Computed values

When AlCl3 over Mo(110) half covered by a (2×1) O adlayer in threefold hollows (associative (non-dissociative) adsorption at 0.89 nm⁻²) is calculated with r2SCAN+rVV10 (remark: not checked against measurements; at best metastable, as a reacted form is lower in r2SCAN+rVV10), the ΔE_ads relative to ½ Al2Cl6(g) is -1.50 eV.
We ran rev-vdW-DF2//r2SCAN+rVV10 on the reaction GaH(g) → GaH* (adsorption of a growth species) on clean GaN(000-1)-2×2 with Ga adatoms (1.05 nm² cell) (remark: not checked against measurements; a bond of the slab itself opens; includes a rearrangement of the surface) and found that its energy of adsorption (negative when energetically favourable) is -3.12 eV.
When AlMe3 adsorbed on hydroxylated anatase TiO2(001), with 4.7 terminal OH per nm² (associative (non-dissociative) adsorption at 0.78 nm⁻²) is calculated with RPBE-D3//r2SCAN+rVV10 (remark: not checked against measurements; the real surface's reconstruction is left out; at best metastable, as a reacted form is lower in r2SCAN+rVV10), the E_ad with ½ E(Al2Me6) as the gas-phase reference is -0.76 eV.
We ran ωB97M-V//r2SCAN+rVV10 on DMAC on H-capped Ge(110) (one H per top Ge) (associative (non-dissociative) adsorption at 0.74 nm⁻²) (remark: not checked against measurements) and found that its adsorption energy referenced to half a gas-phase [AlMe2Cl]2 molecule is 0.13 eV.
We ran RPBE-D3(0) on r2SCAN+rVV10 geometries on a single H2 molecule on a pristine freestanding hexagonal SiO2 bilayer (remark: r2SCAN+rVV10 missed its lab check on the few such cases measured) and found that its energy of the physisorbed state relative to the separated adsorbate and surface is -0.079 eV and its E(in-pore minimum) − E(sheet) − E(free gas) is -0.104 eV.
We ran r2SCAN+rVV10 on AlCl3 adsorbed on AlN(10-10), with one NH2 on each top Al and one H on each top N (coverage 1.08 per nm², intact) (remark: not checked against measurements) and found that its ΔE_ads relative to ½ Al2Cl6(g) is -1.76 eV.